Zr4SiC2 [P63/mmc], (0001) surface | RPBE | RPBE molecular adsorption energy of NH3 -0.63 eV
tetragonal ZnNd2BaO5 [I4/mcm] | r2SCAN+rVV10 | formation energy -3.1 eV atom⁻¹
monoclinic Al3ZnSr2 [Cm] | r2SCAN | ρ_calc 3.61 g/cm³ | energy relative to competing phases 13 meV atom⁻¹ | atomisation energy per atom 2.93 eV atom⁻¹ | DOS at E_F 0.37 per eV per atom
tetragonal Ru5TaHf4 [P4/mmm], (215) slab | r2SCAN | WF 3.6 eV
cubic GaCu3Dy4 [Im-3m] | r2SCAN | formation energy -0.4 eV atom⁻¹
tetragonal bismuth oxyselenide [I4/mmm] | the study of doping limits (r2SCAN, against HSE06's band edges) | lowest Fermi level attainable by p-type doping, referenced to the VBM 0.20 eV | E_CBM − E_pin for n-type doping -0.46 eV
α-Zn2BaP2 | r2SCAN | bulk modulus 67 GPa
cubic Cu3Ni [Pm-3m], (211) slab, without spin polarization | r2SCAN | specific surface energy 2.0 J m-2
cubic UFeBa2O6 [Fm-3m], Co in an interstitial position (Co_{i}) | r2SCAN+U (remark: with the framework broken) | Co binding energy (one added atom) -3.63 eV
orthorhombic perovskite lanthanum vanadite, (10-1) slab | r2SCAN+U+rVV10 | specific surface energy 1.7 J m-2
hexagonal Hg2Tb [P6/mmm] | r2SCAN+D4 | formation energy -0.5 eV atom⁻¹
AgMoO2(PO4) [P21/c] | r2SCAN | net magnetization 0.0 μB per atom
orthorhombic PdBa2O3 [Immm] | G0W0@r2SCAN (with r2SCAN's spin-orbit coupling added) | theoretical spin-orbit-corrected G0W0 minimum direct gap 2.25 eV | theoretical minimum direct gap minus fundamental gap from G0W0 with spin-orbit coupling 0.48 eV
Sc4NiTe [Pnma] | r2SCAN+rVV10 | net magnetization 0.0 μB per atom
orthorhombic Zn3Y2 [Immm], (010) slab | r2SCAN | specific surface energy 1.2 J m-2
triclinic V5Mg8O16 [P1] | r2SCAN+U | ρ_calc 3.98 g/cm³ | energy relative to competing phases 44 meV atom⁻¹
tetragonal MoGa16Te7Se32 [I4/m] | HSEsol | theoretical band gap in the presence of spin-orbit coupling 2.56 eV | ρ_calc 5.36 g/cm³ | energy relative to competing phases 52 meV atom⁻¹
kyawthuite (BiSbO4) [C2/c] | G0W0 with spin-orbit coupling | theoretical E_g 4.4 eV
monoclinic zinc oxysulfate [P2_1/m] | derived from HSE06, and from the study of self-trapping (r2SCAN, with the carrier's self-interaction removed), with any spin-orbit correction | theoretical conduction band minimum relative to the small hole polaron level, with any spin-orbit correction to E_g 3.56 eV
orthorhombic yttrium molybdate [Pba2] | HSE06 | theoretical smallest valence-to-conduction band separation at the same k-point 5.04 eV
monoclinic Si16OS31 [C2] | B3LYP | net magnetization 0.0 μB per atom
orthorhombic Co6Fe5Ge [Immm] | r2SCAN | ρ_calc 8.46 g/cm³ | energy relative to competing phases 5 meV atom⁻¹ | atomisation energy per atom 4.84 eV atom⁻¹ | DOS at E_F 0.26 per eV per atom
Pd4Cu [I4/mmm], (105) surface | the study of adsorption in HSE06+D4 (starting from r2SCAN's structures) | adsorption energy ΔE_H calculated with HSE06+D4 -0.79 eV | HSE06-D4 adsorption energy of CO -2.18 eV | HSE06+D4 adsorption energy difference ΔE_H* − ΔE_CO* 1.39 eV
orthorhombic InBiSeS2 [Pnma] | r2SCAN | ρ_calc 6.06 g/cm³ | energy relative to competing phases 14 meV atom⁻¹ | atomisation energy per atom 3.21 eV atom⁻¹